SCAN predicts that CrMnV2O8 [C2/m] (remark: doubtful: it includes the strain energy of another functional's geometry) has a formation energy of -2.47 eV/atom.
DFT (PBE) predicts that PbBi2S2Te2 [I-4m2] has a formation energy of -0.14 eV/atom.
DFT (r2SCAN) gives ordered NbAs0.75P0.25 [P1] (P1 configuration, 44% heteroatomic pairs) a formation energy of -0.87 eV/atom.
DFT (PBE) gives MgCdZn2O4 [P3m1] (P3m1 order with 30% unlike pairs) a formation energy of -1.61 eV/atom.
DFT (PBE) gives W3Ag [P2/m] a formation energy of 0.52 eV/atom.
DFT (LDA) predicts that ordered Ta0.5Nb0.5As0.5P0.5 [Cm] (remark: doubtful: it includes the strain energy of another functional's geometry) has a formation energy of -0.87 eV/atom.
SevenNet-l3i5+D3(BJ) (machine-learned potential) predicts that Na2PbO2 [P212121] has a formation energy of -1.34 eV/atom.
DFT (PBE) predicts that Al6As5Sb [Cm] (remark: doubtful: it includes the strain energy of another functional's geometry) has a formation energy of -0.41 eV/atom.
DFT (r2SCAN) predicts that NbPt3S4Se4 [P2/m] (remark: doubtful: it includes the strain energy of another functional's geometry) has a formation energy of -0.50 eV/atom.
DFT (LDA) predicts that PbGeO2 [P4/nmm] (remark: doubtful: it includes the strain energy of another functional's geometry) has a formation energy of -1.30 eV/atom.
DFT (PBEsol) predicts that RuNi [P-3m1] has a formation energy of 0.10 eV/atom.
DFT (PBE) gives ordered Ga0.75In0.25As [Cm] a formation energy of -0.29 eV/atom.
DFT (PBE) gives cubic TiAl3 (remark: doubtful: it includes the strain energy of another functional's geometry) a formation energy of -0.37 eV/atom. Measurements on TiAl3 (I4/mmm) find a formation enthalpy of -35 kcal/mol (298 K).
PET-OMat-S (machine-learned potential) gives C3Si [P63mc] a formation energy of 0.44 eV/atom.
DFT (LDA) predicts that ordered MoSe1.5Te0.5 [Pmn2_1] (remark: doubtful: it includes the strain energy of another functional's geometry) has a formation energy of -0.61 eV/atom.
SevenNet-0 (machine-learned potential) predicts that Zr3Cu4Pb2 [P-62m] has a formation energy of -0.06 eV/atom.
PET-OMat-S (machine-learned potential) predicts that GaBSb2 [P3m1] has a formation energy of 0.30 eV/atom.
DFT (PBE) gives ZrSi5N8 [I-4] a formation energy of -0.92 eV/atom.
RPBE gives CuBiF4 [Cmmm] (remark: doubtful: it relaxed to a cell whose proportions differ from the given one's by over 8%) a formation energy of -1.90 eV/atom.
SevenNet-l3i5 (machine-learned potential) predicts that KTlBr2 [P-3m1] has a formation energy of -1.40 eV/atom.
PBE+U predicts that Ca4Mn9O17 [C2] has a formation energy of -2.38 eV/atom.
MACE-MPA-0 (machine-learned potential) gives La7Pt3 [P6_3mc] a formation energy of -0.79 eV/atom.
RPBE gives Li2TaNbS6 [R3] (remark: doubtful: it includes the strain energy of another functional's geometry) a formation energy of -0.97 eV/atom.
PBE+U predicts that RbCuMnF6 [P-1] has a formation energy of -2.58 eV/atom.